DFT results

Task: estimate the TM result for monoclinic Sr$_3$RuO$_6$ (No. 12).
Answer: density of states within about 0.2 eV of the Fermi energy 0.454 states/eV per atom, spin polarization near the Fermi level 99.77 % and largest atomic spin magnetic moment 1.340 Bohr magnetons

Task: estimate the hybrid DFT (HSE06) result for hexagonal MnPdP (No. 189) (remark: not the ground state).
Answer: density of states within about 0.2 eV of the Fermi energy 0.220 states/eV per atom, spin polarization near the Fermi level 79.45 % and largest atomic spin magnetic moment 4.327 Bohr magnetons

Q: What does optB86b-vdW give for hexagonal NiZn$_2$Al (No. 194)?
A: The density of states within about 0.2 eV of the Fermi energy is 0.259 states/eV per atom.

Task: estimate the LAK result for cubic Zn$_2$Si (No. 225).
Answer: density of states within about 0.2 eV of the Fermi energy 0.181 states/eV per atom and average Fermi velocity 9.633 10⁵ m/s

Task: estimate the WC result for trigonal Pt$_2$In$_3$ (No. 164) (-1.5% [0001] uniaxial strain).
Answer: density of states within about 0.2 eV of the Fermi energy 0.254 states/eV per atom

Task: estimate the DFT (r2SCAN) result for Ba2TiNbO6 (P4/mmm) (+1.12% shear strain between [100] and [001]).
Answer: density of states within about 0.2 eV of the Fermi energy 0.213 states/eV per atom, strain energy 0.558 meV/atom and τ 1.193 GPa

Task: estimate the HISS result for cubic NiZn (No. 221) (in the unit cell of NiNb).
Answer: density of states within about 0.2 eV of the Fermi energy 0.270 states/eV per atom, spin polarization near the Fermi level -6.70 % and largest atomic spin magnetic moment 0.640 Bohr magnetons

Task: estimate the hybrid DFT (HSE06) result for Sr6IrO (P-31m) (+0.8% uniaxial strain along [0001]).
Answer: density of states within about 0.2 eV of the Fermi energy 0.564 states/eV per atom, strain energy 0.527 meV/atom and uniaxial stress σ (positive in tension) 0.475 GPa